Simulation summary

formula	space group	functional	result
Ba₂Zn₃Si	Fmmm	r2SCAN	colour CIELAB (L*) 75; colour CIELAB (a*) 3; colour CIELAB (b*) 14; colour CIELAB (C*) 14
RhCu₂Sn₄	R-3m	r2SCAN	colour CIELAB (L*) 82; colour CIELAB (a*) 2; colour CIELAB (b*) -5; colour CIELAB (C*) 6
Cs₆H₅I	C2/m	r2SCAN+rVV10	volume 36.0 Å³ per atom
LaScMgGe₂	I-4m2	r2SCAN	absorption of a small sphere in water (400 to 700 nm) 15 μm²/μm³; absorption of a small sphere in water (700 to 1350 nm) 4.5 μm²/μm³
Rb2TlTaO4	I-4	r2SCAN	electron mass (in the ab plane) 1.5 m_e; electron mass (along c) 0.55 m_e
AgAu₄Sn	C2/m	r2SCAN	mean Bader charge (Ag) 0.24 e; mean Bader charge (Au) -0.26 e; mean Bader charge (Sn) 0.79 e
HfTiCN	R3m	r2SCAN	plasma frequency 6.10 eV; rms Fermi velocity 7.21 ×10⁵ m/s; resistivity times mean free path 9.89 ×10⁻¹⁶ Ω m²; lowest plasma frequency 6.06 eV; highest plasma frequency 6.12 eV; resistivity times mean free path along best axis 9.81 ×10⁻¹⁶ Ω m²
LaY₂MgCo	P4/mmm	r2SCAN	net moment 0.09 μB per atom
Y5Bi4Se	I4/m	r2SCAN+rVV10	elastic constant (C16) 19.0 GPa
Ca₃Pd₂P₃	Cmcm	r2SCAN	energy of formation -1.15 eV per atom
HfTi₄Te₈	C2	r2SCAN+rVV10	calculated band gap with spin-orbit coupling 0.00 eV
Rb₇O₂BrCl₂	Imm2	r2SCAN+rVV10	electrons per atom (filled shells, Rb 4p) 6.0; band centre from the valence band top (filled shells, Rb 4p) -11.52 eV; electrons per atom (filled shells, O 2p) 5.4; band centre from the valence band top (filled shells, O 2p) -0.33 eV; electrons per atom (filled shells, Br 4p) 5.8; band centre from the valence band top (filled shells, Br 4p) -4.11 eV
MgNi5Al6	Cmmm	r2SCAN	colour CIELAB (L*) 77; colour CIELAB (a*) -1; colour CIELAB (b*) -2; colour CIELAB (C*) 2
C20H34N4O4S2	P-1	r2SCAN+rVV10	mean electron mass 1.70 electron masses
Ba₆O₃NF₂	C2/m	r2SCAN	bulk modulus 63 GPa
Sr2Zn12Al5	R-3m	r2SCAN	field gradient Vzz (Sr) 0.29 ×10²¹ V/m²; field gradient's asymmetry (Sr) 0.00; quadrupole coupling size (Sr) 2.12 MHz; highest NQR line (Sr) 0.354 MHz